Calculated properties

When a polar Pca2_1 Hf0.5Zr0.5O2(001) slab between the (110) faces of two tungsten electrodes shorted together (8 cation planes thick, ordered alloy, at +2% biaxial strain, bcc W strained to fit the film, abrupt single-domain model, polarization counted from cubic fluorite) is calculated with PBEsol with a finer k-mesh on r²SCAN+rVV10 geometries (remark: the same calculation in r2SCAN+rVV10 missed its lab check; includes any change in the interface's bonding), the electron barrier with polarization pointing away from the electrode minus that with it pointing toward the electrode is -0.32 eV.